Calculated properties

We ran r2SCAN+rVV10 on rhombohedral graphite (C) [R-3m] and found that its cell parameter a is 2.455 Å. Experiment gives it a = 2.46, c = 10.1 Å (graphite, rhombohedral (β)).

When orthorhombic Sn3Si2 [Imm2] is calculated with PET-OMat-S (machine-learned potential), the volume is 29 Å^3/atom.

When a substitutional Sb impurity at the Zn site in triclinic ZnIn3AsTe4 [P1] (1 in 4) is calculated with HSE06 (remark: doubtful: it includes the strain energy of another functional's geometry), the substitutional energy is 2.8 eV.

When orthorhombic Ca3SiS [Imma] is calculated with HSE06, the calculated electronic band gap is 1.1 eV.

When a (10-10) film of Sr2Zn6Ga3 (about 13 Å thick (on the ordered crystal's own axes)) is calculated with SOGGA, the vacuum work function is 3.2 eV.

We ran optPBE-vdW on trigonal HfTaS2Se2 [P-3m1] and found that its average DOS within approximately ±0.4 eV of the Fermi level is 0.342 states/eV per atom.

When tetragonal YNi4P2 [P42/mnm] is calculated with SevenNet-l3i5 (machine-learned potential), the formation energy is -0.9 eV per atom.

When monoclinic Sn6Te3Se2 [C2/m] is calculated with r2SCAN, the mean interatomic distance between selenium and its 6 nearest neighbouring atoms is 3.049 Å and the mean interatomic distance between tellurium and its 6 nearest neighbouring atoms is 3.162 Å.